{"formula": "NPSr3", "sg": "Cm", "xc": "HSE06", "density ρ [g/cm^3]": 3.706, "mean nearest-neighbor separation [Å]": 2.675, "cell parameter a [Å]": 16.66, "unit-cell edge length b [Å]": 4.330, "lattice parameter c [Å]": 11.48, "conventional unit cell angle β [°]": 90.98}
{"formula": "AsBi3Ca4K4", "sg": "I4mm", "xc": "r2SCAN", "density ρ [g/cm^3]": 3.609, "mean nearest-neighbor separation [Å]": 3.218, "cell parameter a [Å]": 7.533, "lattice parameter c [Å]": 16.52, "mean interatomic distance between arsenic and its 5 nearest neighbouring atoms [Å]": 3.092, "mean interatomic distance between bismuth and its 5 nearest neighbouring atoms [Å]": 3.273}
{"formula": "Cd5MgS4SeTe", "sg": "Cm", "xc": "HSE06", "density ρ [g/cm^3]": 4.700, "mean nearest-neighbor separation [Å]": 2.564, "cell parameter a [Å]": 15.68, "unit-cell edge length b [Å]": 4.251, "lattice parameter c [Å]": 10.12, "conventional unit cell angle β [°]": 105.1}
{"formula": "As4CaK2Rb2Sr3", "sg": "Fmm2", "xc": "r2SCAN", "density ρ [g/cm^3]": 3.107, "mean nearest-neighbor separation [Å]": 3.142, "cell parameter a [Å]": 10.78, "unit-cell edge length b [Å]": 10.78, "lattice parameter c [Å]": 15.67, "As-site bond distance averaged over the first neighbor shell [Å]": 3.242}
{"formula": "Au2Cs4PSb", "sg": "Amm2", "xc": "r2SCAN", "density ρ [g/cm^3]": 5.747, "mean nearest-neighbor separation [Å]": 3.068, "cell parameter a [Å]": 7.038, "unit-cell edge length b [Å]": 11.38, "lattice parameter c [Å]": 7.783, "mean Sb-site bond distance (CN = 2) [Å]": 2.681}
{"formula": "Pd6Se3Te", "sg": "R3", "xc": "r2SCAN", "density ρ [g/cm^3]": 8.525, "mean nearest-neighbor separation [Å]": 2.564, "cell parameter a [Å]": 6.553, "lattice parameter c [Å]": 15.76, "mean interatomic distance between tellurium and its 6 nearest neighbouring atoms [Å]": 2.652, "mean interatomic distance between selenium and its 6 nearest neighbouring atoms [Å]": 2.566}
{"formula": "AgPdY2", "sg": "P4/mmm", "xc": "PBEsol", "density ρ [g/cm^3]": 7.440, "mean nearest-neighbor separation [Å]": 3.031, "cell parameter a [Å]": 3.518, "lattice parameter c [Å]": 7.072, "mean Y-site bond distance (CN = 14) [Å]": 3.254}
{"formula": "Cu2InGaS4", "sg": "I-4", "xc": "HSE06", "density ρ [g/cm^3]": 4.513, "mean nearest-neighbor separation [Å]": 2.330, "cell parameter a [Å]": 5.456, "lattice parameter c [Å]": 10.87, "mean interatomic distance between gallium and its 4 nearest neighbouring atoms [Å]": 2.298, "mean interatomic distance between indium and its 4 nearest neighbouring atoms [Å]": 2.471}